## PdLa5Te2 [Pbam]
r²SCAN+rVV10 results
magnetic moment per atom: 0.00 μB per atom

## CoPuGeH2 [Cmcm]
DFT-r2SCAN results
magnetic moment per atom: 1.19 μB per atom

## Ba3Ag2Ge3 [Cmcm]
DFT-r2SCAN results
magnetic moment per atom: 0.07 μB per atom

## Zn2MnAs2O8 [P-1]
r²SCAN+U results
magnetic moment per atom: 0.00 μB per atom